Calculated properties

At the r²SCAN on HSE06 geometries level, the Ta–N complex (Ta_{Zr}–N_{O}) in monoclinic ZrO₂ (charge -1, spin 1/2, on the O site with 4 Zr at a mean 2.21 Å, about C1 symmetry, nucleus: Zr with 6 O at 2.08 to 2.29 Å and 1 N at 2.12 Å, 3.93 Å from the atom with the most spin) (remark: hardly checked against measurements for such a metal; the isotropic part lacks core polarization; in a test radical the isotropic part was over 25% off the all-electron value) shows a b(⁹¹Zr) (axial hf coupling, A∥ = a + 2b) of -1.09 MHz.
At the PBEsol on HSE06 geometries level, the Ta–Al complex (Ta_{Hf}–Al_{Zr}) in ordered Hf₀.₅Zr₀.₅O₂ in Pc, No. 7 (polar orthorhombic phase, Hf and Zr in alternate (001) planes, charge +1, spin 1/2, about C1 symmetry, nucleus: Zr with 7 O at 2.04 to 2.48 Å, 2.48 Å from the atom with the most spin) (remark: hardly checked against measurements for such a metal; a lower, rearranged state exists; the isotropic part lacks core polarization) shows a b(⁹¹Zr) (axial hf coupling, A∥ = a + 2b) of -0.43 MHz.